DFT results

According to PBEsol+DMFT, the (100) face of LiFeO3 (#52) (7.1 Å thick) (remark: not the ground state) has a largest long-lived d-shell local moment in the paramagnetic state of 2.837 μB and a maximum instantaneous local moment of a d shell of 3.095 μB. At the PBEsol+DMFT level, Ti4Ru2Fe4Ir2Zn3Ga (#42) shows a largest long-lived d-shell local moment in the paramagnetic state of 1.098 μB, a maximum instantaneous local moment of a d shell of 1.993 μB and a m*/m_band of 1.765. At the PBEsol+DMFT level, the Nb(Ta) defect in Heusler TaCo2Ga (1 in every 8 substituted) shows a largest long-lived d-shell local moment in the paramagnetic state of 0.497 μB and a maximum instantaneous local moment of a d shell of 1.693 μB. According to PBEsol+DMFT, the (101) face of Zr5RuFe4 (#123) (6.2 Å thick) has a largest long-lived d-shell local moment in the paramagnetic state of 2.383 μB and a maximum instantaneous local moment of a d shell of 2.633 μB.